First-principles data

compound	symmetry	case	functional	remark	top zone-centre optical mode [1/cm]
InLaF6	R-3	-	DFT-r2SCAN	without LO-TO splitting	590
Mn	R-3m	(0001)-plane biaxial strain: +1%	DFT-PBEsol	without LO-TO splitting	295
Mg2Nb2Zr	I4/mmm	on the lattice of Mg2Hf2Zr	DFT-r2SCAN	without LO-TO splitting	225
Zn2Cd2SSe3	P3m1	-	DFT-r2SCAN	without LO-TO splitting	311